Simulation summary

## Hf2N2Se (P-3m1)
r²SCAN-L results
calculated energy gap: 0.87 eV

## ordered Si0.5Sn0.5 (I2_13), (001) slab, 3.6 Å film, hydrogen-capped
r2SCAN meta-GGA results
ionization potential: 4.90 eV

## CsAuSe3 (C2/c), (110) slab, 11.0 Å film
DFT-LDA results
remark: doubtful: it includes the strain energy of another functional's geometry
surface energy: 0.28 J/m2

## Hf2Nb2CN3 (P4/mmm), molybdenum-for-hafnium substitution (next to 6 N), 1 in 8
GGA-PBEsol results
density of electronic states g(E) within roughly 0.4 eV on either side of the Fermi level: 0.367 states/eV per atom

## ordered WSe1.5Te0.5, sulfur-for-selenium substitution (site 1 of 3) in a sheet, 16.7% S
GGA-PBEsol results
remark: doubtful
electron work function: 5.09 eV

## Fe5Pt4Pd (P4/mmm)
HSE06 hybrid DFT results
net magnetic moment μ: 1.80 μ_B/atom

## cubic Hf3N4 (I-43d), Te substituting for Hf, 1 in 24
MACE-MPA-0 (machine-learned potential) results
substitutional energy: 8.14 eV

## ordered In0.25Ga0.75Te0.5S0.5 (Cm)
rVV10 results
V/N: 28.1 Å3/atom

## NaCaLuH6 (P-6), neutral hydrogen vacancy (10-fold site), 27-atom cell
TASK results
total magnetic moment per cell: 1 μ_B
largest atomic spin magnetic moment: 0.145 μ_B

## Sr3V2O8 (R-3m)
GGA-PBEsol results
formation enthalpy: -2.89 eV per atom

## PtPdSe3S (Cm)
SevenNet-l3i5 (machine-learned potential) results
remark: doubtful: it includes the strain energy of another functional's geometry
enthalpy of mixing ΔH_mix from the C2/m end members PtPdS4 and PtPdSe4: -1.691 meV/atom

## Fr2MoOCl5 (I4mm), (100) slab, 3.6 Å film
r2SCAN meta-GGA results
surface energy: 0.14 J/m2

## ordered HfZr0.5Ti0.5N (Amm2), (010) slab, 7.5 Å film
DFT-LDA results
density of electronic states g(E) within roughly 0.2 eV on either side of the Fermi level: 0.870 states/eV per atom

## ZnSiO3 (Ibam), cobalt-for-silicon substitution, 1 in 8
HSE06 hybrid DFT results
calculated energy gap between occupied and unoccupied states: 2.528 eV
total magnetic moment per cell: 5 μ_B
largest atomic spin magnetic moment: 3.266 μ_B

## InGaSe3 (Cc), (010) slab, 11.9 Å film
HSE06 hybrid DFT results
surface energy: 0.29 J/m2

## hexagonal ZrO, zinc-for-zirconium substitution (6-fold site), 1 in 18
GGA-PBEsol results
density of electronic states g(E) within roughly 0.4 eV on either side of the Fermi level: 0.231 states/eV per atom

## Ir3Zn2Ga (Cmmm), (010) slab, 6.4 Å film
GGA-PBEsol results
electron work function: 5.09 eV

## MnFe3Co2 (Cmmm), (010) slab, 11.9 Å film
HSEsol results
electron work function: 4.52 eV

## La2Au4AgGe3 (P-4m2), neutral Ge-on-Au antisite (site 2 of 3), 30-atom cell
HISS results
density of electronic states g(E) within roughly 0.4 eV on either side of the Fermi level: 0.310 states/eV per atom

## ordered Cs0.5Li0.5CuBr2 (I222)
r2SCAN meta-GGA results
a: 6.675 Å
unit-cell parameter b: 8.468 Å
cell length c: 9.146 Å

## fergusonite LuNbO4, (110) slab, 14.0 Å film
r2SCAN meta-GGA results
surface energy: 1.25 J/m2

## AgSn2Sb (R-3m)
SCAN+rVV10 results
density of electronic states g(E) within roughly 0.2 eV on either side of the Fermi level: 0.417 states/eV per atom
⟨vF⟩: 9.736 10⁵ m/s

## NiWO4 (P2/c), iron-for-tungsten substitution, 1 in 4
GGA-PBEsol results
remark: not the ground state; doubtful: the moment doesn't fit the electron count, so bands are partly filled on this k-mesh
total magnetic moment per cell: 8.897 μ_B
largest atomic spin magnetic moment: 1.828 μ_B

## Ba4Bi2S (C2/m)
TASK results
electron effective mass m*: 0.43 m0

## YFePd6 (P4/mmm), neutral Fe vacancy, 32-atom cell
PBEsol+DMFT results
largest local d moment surviving at long times in the paramagnet: 3.031 μ_B
highest instantaneous on-site magnetic moment of the d electrons: 3.127 μ_B

## ordered Si3.5Ge1.5C2 (P1)
HISS results
density of electronic states g(E) within roughly 0.4 eV on either side of the Fermi level: 0.051 states/eV per atom

## CrIr (P4/mmm), (101) slab, 6.4 Å film
vdW-DF results
remark: doubtful
density of electronic states g(E) within roughly 0.2 eV on either side of the Fermi level: 1.162 states/eV per atom
spin polarisation near the Fermi level: -7.90 %
largest atomic spin magnetic moment: 1.762 μ_B

## HfSc2MnRu2 (I4/mmm)
GGA-PBEsol results
formation enthalpy: -0.41 eV per atom

## BaZnTiSe4, (100) film, about 12 Å thick (on the ordered crystal's own axes), with Te for the outermost Se
HSE06 hybrid DFT results
calculated energy gap: 2.27 eV

## PbSe2 (Pa-3), (110) slab, 5.1 Å film
HSE06 hybrid DFT results
calculated Eg (direct): 1.818 eV

## FeCo3Ge (Cmcm), (001) slab, 5.9 Å film
r2SCAN meta-GGA results
electron work function: 4.73 eV

## TaVSi (P-62m)
SevenNet-l3i5 (machine-learned potential) results
elastic constant C44: 110.1 GPa
highest Γ-point phonon frequency of the simulation cell: 402.7 1/cm
polycrystalline Poisson's ratio ν (Hill average): 0.319
polycrystalline longitudinal elastic wave velocity vl: 5.658 km/s
polycrystalline transverse sound velocity: 2.920 km/s
elastic Debye temperature θD: 397.9 K